Calculated properties

Within RPBE//rev-vdW-DF2, the reaction Ru(chd)(CO)3* → Ru(cyclo[CH2CHCHCHCHCH])(CO)3* + H* on Ru(0001) (chd: 1,3-cyclohexadiene) is found to have a forward activation barrier from the adsorbed reactant of 0.92 eV and a TS energy vs. gas-phase reactant of -0.27 eV.

cubic boron monophosphide was studied in HSE06 (partly with r2SCAN force constants) + 3- and 4-phonon and isotope scattering (remark: not checked against measurements), where its mean inverse phonon lifetime at 1.5 THz and 300 K equals 1.9 ns⁻¹, its mean inverse phonon lifetime at 2 THz and 300 K equals 3.5 ns⁻¹, its mean inverse phonon lifetime at 3 THz and 300 K equals 6.2 ns⁻¹, its mean inverse phonon lifetime at 4 THz and 300 K equals 6.4 ns⁻¹, its mean inverse phonon lifetime at 6 THz and 300 K equals 12 ns⁻¹ and its mean inverse phonon lifetime at 8 THz and 300 K equals 32 ns⁻¹.

A cobalt substitutional (Co(C)) in cubic carbon [Fd-3m, #227] (global-minimum configuration found for each charge state) was studied in DD-r2SCAN, where its principal value of the isotropic elastic dipole tensor, P, for q = +1 and EF = E_VBM (positive = expansive) equals 21.1 eV.

Within CCSD(T)//PBE0-D3(BJ), the gas-phase reaction SnMe3(tBu) → SnMe3 + tBu is found to have a bond dissociation enthalpy at 298 K of 262.7 kJ/mol.